DFT results

Within r2SCAN+U, MgMn3TiO8 in P1 is found to have a nearest neighbours (Mn–O) of 1.84 Å, a nearest neighbours (Ti–O) of 1.84 Å and a nearest neighbours (Mg–O) of 1.94 Å. ZrCo12B6 in R-3m was studied in r2SCAN meta-GGA, where its nearest neighbours (Co–B) equals 1.98 Å and its nearest neighbours (Zr–B) equals 2.95 Å. Within r2SCAN meta-GGA, ScHf2Co9 in R-3m is found to have a nearest neighbours (Co–Co) of 2.39 Å, a nearest neighbours (Hf–Co) of 2.76 Å and a nearest neighbours (Sc–Co) of 2.78 Å. RbTaH2Cl8 in P-1 was studied in r2SCAN+rVV10, where its nearest neighbours (H–Cl) equals 1.31 Å, its nearest neighbours (Ta–Cl) equals 2.35 Å and its nearest neighbours (Rb–Cl) equals 3.30 Å. BaCuAs2 in Cmcm was studied in r2SCAN meta-GGA, where its nearest neighbours (Cu–As) equals 2.51 Å and its nearest neighbours (Ba–As) equals 3.36 Å. YZn3Ga2 in Immm was studied in r2SCAN meta-GGA, where its nearest neighbours (Zn–Zn) equals 2.41 Å, its nearest neighbours (Ga–Ga) equals 2.45 Å, its nearest neighbours (Zn–Ga) equals 2.50 Å and its nearest neighbours (Y–Zn) equals 2.99 Å. Ce2AsI2 in P-3m1 was studied in r2SCAN+rVV10, where its nearest neighbours (Ce–As) equals 2.99 Å and its nearest neighbours (Ce–I) equals 3.25 Å. La3Mg in Pm-3m was studied in r2SCAN meta-GGA, where its nearest neighbours (La–La) equals 3.63 Å and its nearest neighbours (La–Mg) equals 3.63 Å. Zr4CuAl2 in I4mm was studied in r2SCAN meta-GGA, where its nearest neighbours (Zr–Cu) equals 2.83 Å and its nearest neighbours (Zr–Al) equals 2.96 Å. Ta4Nb2C5 in C2/m was studied in r2SCAN meta-GGA, where its nearest neighbours (Nb–C) equals 2.13 Å and its nearest neighbours (Ta–C) equals 2.13 Å. Within r2SCAN meta-GGA, AlSnS2 in R-3m is found to have a nearest neighbours (Al–S) of 2.39 Å and a nearest neighbours (Sn–S) of 2.74 Å. Within r2SCAN+rVV10, LiTlNpSe3 in Cmcm is found to have a nearest neighbours (Li–Se) of 2.50 Å, a nearest neighbours (Np–Se) of 2.83 Å and a nearest neighbours (Tl–Se) of 3.24 Å. Within r2SCAN meta-GGA, La2YMg2 in Cmmm is found to have a nearest neighbours (La–La) of 3.24 Å and a nearest neighbours (Y–Mg) of 3.26 Å. Within r2SCAN meta-GGA, ordered Ba0.05Sr0.95 in P4/mmm is found to have a nearest neighbours (Sr–Sr) of 4.32 Å and a nearest neighbours (Ba–Sr) of 4.33 Å. Ra2CdWO6 in Fm-3m was studied in r2SCAN meta-GGA, where its nearest neighbours (W–O) equals 1.93 Å, its nearest neighbours (Cd–O) equals 2.30 Å and its nearest neighbours (Ra–O) equals 3.00 Å. Within r2SCAN+rVV10, Cs3HF2 in P-3m1 is found to have a nearest neighbours (Cs–F) of 2.99 Å and a nearest neighbours (Cs–H) of 3.10 Å. Rh6In2C in Fm-3m was studied in r2SCAN meta-GGA, where its nearest neighbours (Rh–C) equals 2.03 Å and its nearest neighbours (Rh–In) equals 2.82 Å. ordered Ta0.0625Nb0.9375 in Cmmm was studied in r2SCAN meta-GGA, where its nearest neighbours (Nb–Nb) equals 2.85 Å and its nearest neighbours (Ta–Nb) equals 2.86 Å. SrAgGe2O6 in C2/c was studied in r2SCAN meta-GGA, where its nearest neighbours (Ge–O) equals 1.73 Å, its nearest neighbours (Ag–O) equals 2.10 Å and its nearest neighbours (Sr–O) equals 2.42 Å. Within r2SCAN+U+rVV10, KPbMnCl6 in C2/c is found to have a nearest neighbours (Mn–Cl) of 2.31 Å, a nearest neighbours (Pb–Cl) of 2.73 Å and a nearest neighbours (K–Cl) of 3.02 Å. Ti8MoSb2 in Immm was studied in r2SCAN meta-GGA, where its nearest neighbours (Ti–Mo) equals 2.47 Å, its nearest neighbours (Ti–Ti) equals 2.78 Å and its nearest neighbours (Ti–Sb) equals 2.85 Å. Rb3ThNp2S6 in C2/m was studied in r2SCAN+rVV10, where its nearest neighbours (Th–S) equals 2.82 Å, its nearest neighbours (Np–S) equals 2.84 Å and its nearest neighbours (Rb–S) equals 3.30 Å. Within r2SCAN meta-GGA, Pd2CuIn3 in P4/mmm is found to have a nearest neighbours (Cu–In) of 2.80 Å and a nearest neighbours (Pd–In) of 2.82 Å. Within r2SCAN+rVV10, LiBr·H2O in Pmma is found to have a nearest neighbours (O–H) of 0.98 Å, a nearest neighbours (Li–O) of 2.01 Å and a nearest neighbours (H–Br) of 2.36 Å. LaCu2GeSi in I4mm was studied in r2SCAN meta-GGA, where its nearest neighbours (Cu–Si) equals 2.40 Å, its nearest neighbours (Cu–Ge) equals 2.48 Å and its nearest neighbours (La–Ge) equals 3.20 Å. Cs2AcBiSe4 in P2/m was studied in r2SCAN+rVV10, where its nearest neighbours (Bi–Se) equals 2.99 Å, its nearest neighbours (Ac–Se) equals 3.10 Å and its nearest neighbours (Cs–Se) equals 3.56 Å. Ti3GaC in C2/m was studied in r2SCAN meta-GGA, where its nearest neighbours (Ti–C) equals 2.10 Å and its nearest neighbours (Ga–Ga) equals 2.47 Å. Within r2SCAN meta-GGA, Y3Au7Al4 in C2/m is found to have a nearest neighbours (Au–Al) of 2.51 Å and a nearest neighbours (Y–Au) of 3.07 Å. MgPd7As2 in I4/mmm was studied in r2SCAN meta-GGA, where its nearest neighbours (Pd–As) equals 2.46 Å, its nearest neighbours (Mg–Pd) equals 2.81 Å and its nearest neighbours (Pd–Pd) equals 2.81 Å. Sm3SbO3 in C2/m was studied in r2SCAN meta-GGA, where its nearest neighbours (Sm–O) equals 2.25 Å and its nearest neighbours (Sm–Sb) equals 3.24 Å. Ca3Y2TaN6 in C2/m was studied in r2SCAN meta-GGA, where its nearest neighbours (Ta–N) equals 2.15 Å, its nearest neighbours (Y–N) equals 2.38 Å and its nearest neighbours (Ca–N) equals 2.44 Å. Within r2SCAN meta-GGA, Zr3Nb2Ga3 in P63/mcm is found to have a nearest neighbours (Nb–Nb) of 2.73 Å and a nearest neighbours (Zr–Ga) of 2.77 Å.